TiPdPtTe3Se3 (R3); r²SCAN+rVV10 (remark: doubtful: the cell and its end members may not have kept one structure); mixing energy relative to Ti2PdTe3Se3 and PdPt2Te3Se3 in the R3 structure: 49.14 meV/atom